## Fr2WI6 [Fm-3m]
r2SCAN+U+rVV10 results
nearest neighbours (W–I): 2.78 Å
nearest neighbours (Fr–I): 4.08 Å